Simulation summary

Al₂PSb (space group No. 26), (010) surface plane, 14.2-Å-thick slab
functional: HSE
mean distance to the nearest neighbour: 2.451 Å
distance between the film's outermost nuclei: 12.38 Å
shortest distance between two atoms: 2.393 Å

Ti₃MoC₄ (space group No. 166), (112̄0) surface plane, 4.6-Å-thick slab
functional: r²SCAN
mean distance to the nearest neighbour: 2.095 Å
distance between the film's outermost nuclei: 3.156 Å
shortest distance between two atoms: 2.033 Å

RhPt₂Ga₂ (space group No. 164), (101̄1) surface plane, 8.8-Å-thick slab
functional: r²SCAN
mean distance to the nearest neighbour: 2.468 Å
distance between the film's outermost nuclei: 7.078 Å
shortest distance between two atoms: 2.426 Å

HfZrVS₆ (space group No. 149), ultrathin sheet, 2 monolayers
functional: rVV10
mean distance to the nearest neighbour: 2.455 Å
height between the outermost atoms: 8.636 Å
mean spacing of the layers: 5.741 Å

Ru₂PtCuAl₂ (space group No. 65), (010) surface plane, 12.6-Å-thick slab
functional: r²SCAN
mean distance to the nearest neighbour: 2.562 Å
distance between the film's outermost nuclei: 10.62 Å
shortest distance between two atoms: 2.541 Å

CrP₄ (space group No. 15), (001) surface plane, 5.3-Å-thick slab
functional: GGA-PBEsol
mean distance to the nearest neighbour: 2.191 Å
distance between the film's outermost nuclei: 3.477 Å
shortest distance between two atoms: 2.187 Å

SrCaInN (space group No. 63), (001) surface plane, 4.9-Å-thick slab
functional: r²SCAN
mean distance to the nearest neighbour: 2.485 Å
distance between the film's outermost nuclei: 2.841 Å
shortest distance between two atoms: 2.331 Å

Ni₃Fe (space group No. 129), (100) surface plane, 4.9-Å-thick slab
functional: r²SCAN
mean distance to the nearest neighbour: 2.388 Å
distance between the film's outermost nuclei: 3.673 Å
shortest distance between two atoms: 2.378 Å

FeCo₃Ge (space group No. 63), (001) surface plane, 7.9-Å-thick slab
functional: GGA-PBEsol
mean distance to the nearest neighbour: 2.362 Å
distance between the film's outermost nuclei: 6.293 Å
shortest distance between two atoms: 2.325 Å

Sr₂CuCrO₃S (space group No. 129), (100) surface plane, 5.8-Å-thick slab
functional: HSE
mean distance to the nearest neighbour: 2.127 Å
distance between the film's outermost nuclei: 4.376 Å
shortest distance between two atoms: 1.810 Å

MgPt₄Pd₄ (space group No. 139), (100) surface plane, 8.3-Å-thick slab
functional: r²SCAN
mean distance to the nearest neighbour: 2.722 Å
distance between the film's outermost nuclei: 6.976 Å
shortest distance between two atoms: 2.695 Å

HfTiNiSi₃ (space group No. 38), (010) surface plane, 5.6-Å-thick slab
functional: GGA-PBEsol
mean distance to the nearest neighbour: 2.507 Å
distance between the film's outermost nuclei: 4.034 Å
shortest distance between two atoms: 2.344 Å

Mn3Sn2 (space group R-3m), (10-11) surface, 17.8 Å film
functional: GGA-PBEsol
remark: not the ground state; doubtful
mean distance to the nearest neighbour: 2.489 Å
distance between the film's outermost nuclei: 17.17 Å

NbGeTe₄ (space group No. 36), ultrathin sheet, number of layers: 1
functional: r2SCAN+D3(BJ)
mean distance to the nearest neighbour: 2.751 Å
height between the outermost atoms: 7.220 Å
lattice constant a: 3.836 Å
lattice constant b: 10.85 Å

Fe₃RhPd₂ (space group No. 65), (100) surface plane, 7.5-Å-thick slab
functional: GGA-PBEsol
mean distance to the nearest neighbour: 2.558 Å
distance between the film's outermost nuclei: 5.777 Å
shortest distance between two atoms: 2.488 Å

Ca₂WO₅ (space group No. 5), (001) surface plane, 10.7-Å-thick slab
functional: HSE
mean distance to the nearest neighbour: 1.948 Å
distance between the film's outermost nuclei: 8.692 Å
shortest distance between two atoms: 1.780 Å